reaction Ru(dmpd)* + O* → Ru(CH3C(CH2)CC(CH2)CH3)* + OH* on Ru(10-11), dmpd: 2,4-dimethylpentadienyl
functional: optB88-vdW//rev-vdW-DF2
remark: the same calculation in rev-vdW-DF2 missed its lab check
E_TS − E_IS, with the reactants adsorbed separately as the initial state: 1.75 eV

MoO2Cl2* + Si* → MoO2Cl* + SiCl* on Mo(111)
functional: optB88-vdW//rev-vdW-DF2
remark: the same calculation in rev-vdW-DF2 missed its lab check; the top lies below the separated reactants or products
E_TS − E_IS, with the reactants adsorbed separately as the initial state: 0.45 eV